Computed values

| crystal | symmetry | system | theory | average electron effective mass [m0] |
|---|---|---|---|---|
| Ba2BiSbO6 | Fm-3m | +2.4% biaxial strain in the (001) plane | PBE | 0.31 |